Crystal  Space group  Theory  Computed band gap [eV]
trigonal GaTeBr  P3m1, no. 156  r²SCAN+rVV10  2.06
hexagonal cobalt monosilicide  P6/mmm, no. 191  r²SCAN  0.00
fcc scandium trihydride  -  r²SCAN  0.00
monoclinic thallium metavanadate  Cm, no. 8  HSE06  2.06
CsYHgTe3  Cmcm  HSE06  1.74
monoclinic AgCuNa4Sb2  C2/m, no. 12  HSE06  0.99
Sr3UN4  Fmm2  HSE06  2.46
orthorhombic ordered Hg0.5Cd0.5S  Ibam, no. 72  HSE06  2.85